Simulation summary

Within r²SCAN+rVV10, a single Ag adatom on Si(100)-(2×1):H (1 H per Si dimer atom) (remark: it lies within the top layers, so is no ordinary adatom) is found to have an adatom–Si bond length (shortest) at the most stable site of 2.73 angstrom, a perpendicular height over the clean surface's highest atom, in the most favorable site of -1.73 angstrom, a Bader charge at the most stable site of 0.03 e and an abs(μ_spin) on the adatom (Hirshfeld, lowest site) of 0.24 μ_B.